DFT results

| formula | space group | case | functional | surface energy γ [J m⁻²] |
|---|---|---|---|---|
| (001)-oriented ordered Hf0.6Ti0.4N surface | I4/mmm, tetragonal | 11.0 Å thick | DFT-r2SCAN | 1.3 |
| (311)-oriented L12 ScRh3 surface | - | 4.7 Å thick | PET-OMAD-S (machine-learned potential) | 2.2 |